CaLaSi2, film with its surfaces parallel to the (001) planes, approximately 13 Å thick, indexed in the ordered unit cell, with Sn on the outermost Si sites by PBEsol → work function 3.96 eV
CaInF6, film with its surfaces parallel to the (001) planes, thickness ≈ 13 Å by SG4 → work function 9.48 eV